a-In-Ga-Zn-O (In:Ga:Zn = 2:1:1) containing an O_i defect, at a site where it rests at charge 0 as a peroxide ion, with O bonded to In at 2.25 Å, In at 2.34 Å, and O bonded to In at 2.23 Å, In at 2.29 Å, In at 2.30 Å by r²SCAN (remark: a learned potential made the glass; not checked against measurements, and a related check on crystals missed; the RPA puts such levels lower in energy; one site in one model) -> (0/2-) thermodynamic transition level below the conduction band edge 0.56 eV